Compound & Symmetry & Case & Functional & Remark & ²⁹Si isotropic hf coupling (A$_{xx}$ + A$_{yy}$ + A$_{zz}$)/3 [MHz] & Anisotropic ²⁹Si hyperfine constant b (A∥ = a + 2b) [MHz] \\
\hline
β-Si3N4 & P63/m & P on Si's site, charge -2, spin 1/2, about C1 symmetry, nucleus: Si with 4 N at 1.72 to 1.75 Å, 2.59 Å from the atom with the most spin & PBEsol on HSE06 geometries & this charge is never the stable one; the isotropic part lacks core polarization & -15.9 & -2.50 \\